Simulation summary

When the gas-phase dissociative ionization e⁻ + HfCp(NH2)3 → Hf(NH2)3 + Cp⁺ + 2 e⁻ is calculated with B2GP-PLYP-D3(BJ)//ωB97X-D3(BJ) (remark: not checked against measurements), the thermochemical threshold energy at 0 K is 12.68 eV.
When the CClBr⁻ + Br dissociation channel of electron attachment to an isolated CClBr2 molecule is calculated with B2GP-PLYP-D3(BJ)//ωB97X-D3(BJ) (remark: not checked against measurements), the thermochemical threshold energy at 0 K is 0.51 eV.
When the gas-phase dissociative ionization e⁻ + GeMeF2 → GeF2 + CH3⁺ + 2 e⁻ is calculated with PBE0-D3(BJ)//ωB97X-D3(BJ) (remark: not checked against measurements), the thermochemical threshold energy at 0 K is 11.07 eV.
We ran CCSD(T)//ωB97X-D3(BJ) on the gas-phase dissociative electron attachment e⁻ + NMe2Pr → (CH3)2NCHCH2CH3 + H⁻ (parent molecule: N,N-dimethylpropylamine) (remark: not checked against measurements) and found that its thermochemical threshold energy at 0 K is 3.20 eV.
When dissociative electron attachment to gas-phase SnOI2 yielding I⁻ and SnOI is calculated with PBE0-D3(BJ)//ωB97X-D3(BJ) (remark: not checked against measurements), the thermochemical threshold energy at 0 K is -1.17 eV.
We ran B2GP-PLYP-D3(BJ)//ωB97X-D3(BJ) on the gas-phase dissociative electron attachment e⁻ + SiCpH → SiCp⁻ (rearranged) + H (remark: not checked against measurements; a ground state's spin is unsure) and found that its thermochemical threshold energy at 0 K is 2.47 eV.
We ran PBE0-D3(BJ)//ωB97X-D3(BJ) on the gas-phase dissociative ionization e⁻ + OAc → CO2⁺ + CH3 + 2 e⁻ (parent molecule: the neutral radical of the acetato ligand) (remark: not checked against measurements) and found that its thermochemical threshold energy at 0 K is 13.19 eV.
We ran r2SCAN-D4//ωB97X-D3(BJ) on the gas-phase dissociative ionization e⁻ + HfCl4(NCMe) → HfCl4 + MeCN⁺ + 2 e⁻ (NCMe: acetonitrile) (remark: not checked against measurements) and found that its thermochemical threshold energy at 0 K is 12.40 eV.